First-principles data

r²SCAN predicts that O3SiZn [R32] (-1.5% equibiaxial strain in (0001)) (remark: doubtful) has a hole mass (harmonic mean over directions) of 1.283 m_e. r²SCAN+D3(BJ)-ATM predicts that C4H6N4O3Se2 [P-1] (-1.6% equibiaxial strain in (100)) (remark: doubtful) has a hole mass (harmonic mean over directions) of 5.885 m_e. GGA-PBEsol predicts that AlAs4B2Ga [Ima2] has a hole mass (harmonic mean over directions) of 0.194 m_e and an energy relative to the Amm2 order of 18.02 meV/atom. HSE06 gives the lithium gallium selenide LiGaSe2 [P-4m2] (remark: doubtful) a hole mass (harmonic mean over directions) of 0.514 m_e. TASK predicts that rock-salt ZnO [Fm-3m] (-1.5% uniaxial strain along [111], other dimensions held) (remark: doubtful) has a hole mass (harmonic mean over directions) of 0.790 m_e. In experiments on unstrained ZnO (wurtzite, P63mc), the hole mass is 0.59 m_e. r²SCAN+D3(BJ) gives the strontium silver telluride SrAg2Te2 [I4/mmm] a hole mass (harmonic mean over directions) of 0.433 m_e and an energy relative to the P-3m1 structure of 55.07 meV/atom. TPSS gives GeMg4P8Sn3 [P1] a hole mass (harmonic mean over directions) of 0.376 m_e. LAK predicts that Al3BP3Sb [Amm2] has a hole mass (harmonic mean over directions) of 0.295 m_e.